First-principles data

Crystal, Symmetry, Functional, Bulk modulus [GPa]
La6SbBi2As3, C2, PET-OMAD-S (machine-learned potential), 53
Ga6NSbP2As2, Pm, PET-OMAD-S (machine-learned potential), 73
AgCo4MnTe8, F-43m, MACE-MPA-0 (machine-learned potential), 56
Y2Sb4O8BrCl, I4/mmm, SevenNet-0 (machine-learned potential), 63
BaBiSb, C2/c, MACE-MPA-0 (machine-learned potential), 38
ordered Cd0.5Zn0.5SiAs2, I-4, r2SCAN, 72
Ba3Hf3As5P, Cm, PET-OMat-S (machine-learned potential), 66
W4MoC5, P-6m2, PBEsol, 402
RhNi3, I4/mmm, SevenNet-l3i5 (machine-learned potential), 227
Mn8CN, Fm-3m, MACE-MPA-0 (machine-learned potential), 145
Sc2GeO5, I41/amd, r2SCAN, 164
Co4NiPtAl6, C2/m, PBEsol, 187
ordered Mg0.25Zn0.75Se0.5Te0.5, Cm, PET-MAD-S 1.6 (machine-learned potential), 48
Hf2NbTe6, C2/m, r2SCAN+D3(BJ), 28
ordered LiHf0.75Ti0.25RhPb, P-43m, MACE-MPA-0+D3(BJ) (machine-learned potential), 151
Al2S3, I41md, SevenNet-0 (machine-learned potential), 29
Sn5GeSe12, C2, PET-OMat-S+D3(BJ) (machine-learned potential), 15
Co5Al, P-62m, EAM (force field), 159
ordered Mg0.5Cd0.5S0.75Te0.25, R3m, PBEsol, 52
BaNiAuP, P4/nmm, PBEsol, 74
TaRhCu3Ni, R3m, PBEsol, 230
TiVC, I-4m2, MACE-MPA-0 (machine-learned potential), 168
HfTa4C3N, Cm, PET-OMAD-S (machine-learned potential), 250
NaTl2AlF6, Fm-3m, PET-MAD-S 1.6 (machine-learned potential), 52